Calculated properties

When Ca2Ni2Ga (Immm) is calculated with r2SCAN meta-GGA, the volume per atom is 19 Å^3/atom. We ran r2SCAN meta-GGA on intermetallic Sr₂Pt₃Ga₅ (Ibam) and found that its volume per atom is 20 Å^3/atom. We ran r2SCAN+rVV10 on Ba2Ge2Bi (P4/mbm) and found that its volume per atom is 32 Å^3/atom. When Y3Fe4CmO12 (Pm) is calculated with r2SCAN+U, the volume per atom is 11 Å^3/atom.